## hafnium oxide, recoiling O atom, monoclinic baddeleyite structure, axes a < b < c, β = 99°, bonded to 4 Hf, 192-atom cell at 0 K, kicked along [-1 0.34 0.28], 20° from pointing at a bonded neighbour, on a line that passes 0.7 Å from the Hf atom 2.0 Å ahead, one trajectory after a recoil of 29.7 eV
r2SCAN molecular dynamics results
remark: the pseudopotentials are a few % off in the closest collision
distance of the primary knock-on atom (PKA) from its initial position at 28.26 fs: 1.71 Å
distance of the primary knock-on atom (PKA) from its initial position at 42.46 fs: 2.21 Å
distance of the primary knock-on atom (PKA) from its initial position at 61.99 fs: 2.33 Å
distance of the primary knock-on atom (PKA) from its initial position at 92.83 fs: 2.83 Å
distance of the primary knock-on atom (PKA) from its initial position at 140.58 fs: 2.76 Å
distance of the primary knock-on atom (PKA) from its initial position at 210.61 fs: 2.98 Å

## amorphous SiO2 with 4.1 Si-CH3 per nm², C atom (in a molecule with no bond to the surface; bonded to H and 2 C; one of 5 alike) of intact adsorbed PhSH, coverage 0.69 per nm²
r2SCAN+rVV10 results
remark: one small patch, and a learned potential made the glass
carbon–hydrogen bond length: 1.08 Å
smallest bond length d(C–C): 1.39 Å
maximum bond distance r_max(C–C): 1.40 Å
height above the topmost non-hydrogen atom of the adsorbate-free surface: -1.4 Å

## Ta2C (P-3m1), interstitial Co
DFT (r2SCAN) results
remark: not checked against measurements
Co defect formation energy (reference: elemental bulk Co): 4.15 eV

## amorphous TiO2 with 4.1 OH per nm², inhibitor layer of trimethoxy(propyl)silane (bound by Si(nPr)(OMe)3 + H* → SiC5H13O2* + CH4O), 1.46 nm² cell
rev-vdW-DF2//r2SCAN+rVV10 results
remark: r2SCAN+rVV10 missed its lab check on layers' densities and losses; one patch of a glass that a learned potential made; sensitive to the site
saturation coverage, until sites run out or further molecules gain over 0.8 eV less than the first: 2.0 molecules per nm²

## a bilayer of α-In2Se3 (fourfold side up) on α-In2Se3 (fourfold side down) in AbBcA BaCcB stacking, under a vertical pressure of 2 GPa, sites lettered from the bottom, anions in capitals
rev-vdW-DF2 results
remark: not checked against measurements; a layer's own planes slip at some shifts, so it may keep its form only by symmetry; sensitive to the choice of valence shells
van der Waals gap (distance between facing atomic planes): 2.646 Å

## a-InGaZnO₄ cooled at a rate of 270 × 10¹² K/s, Zn atom (bonded to 4 O; 3.51 Å from the defect) at interstitial H (charge -1; as H on metal; nearest metals Ga at 1.6 Å, Zn at 2.3 Å, Zn at 2.5 Å, In at 3.1 Å and Ga at 3.1 Å)
DFT (r2SCAN) results
remark: such values missed their lab check; a learned potential made the glass; usually not the lowest form at this charge
zinc-67 quadrupolar coupling C_Q: 19.1 MHz
EFG asymmetry parameter η: 0.38

## bixbyite indium oxide (Ia-3, No. 206), Ca_In defect, C2-symmetric In site, charge -1, no free-carrier scattering, 1e20 defects/cm³, 300 K, relaxation-time approximation
PBEsol (partly with r2SCAN force constants) + T-matrix and Boltzmann transport results
remark: the same calculation in r2SCAN missed its lab check on dopants that give free carriers; the defect's scattering is probably a little low
frequency up to which the spectral thermal conductivity integrates to 50% of κ_lat: 1.5 THz
phonon MFP at 50% thermal conductivity accumulation: 120 nm

## an isolated pair of neutral Ni and Y atoms, lowest electronic state found, spin-unrestricted
scalar-relativistic r2SCAN results
difference between the numbers of majority- and minority-spin electrons at 0.25 Å: 1
difference between the numbers of majority- and minority-spin electrons at 0.3 Å: 1
difference between the numbers of majority- and minority-spin electrons at 0.35 Å: 1
difference between the numbers of majority- and minority-spin electrons at 0.4 Å: 1
difference between the numbers of majority- and minority-spin electrons at 0.45 Å: 1
difference between the numbers of majority- and minority-spin electrons at 0.5 Å: 1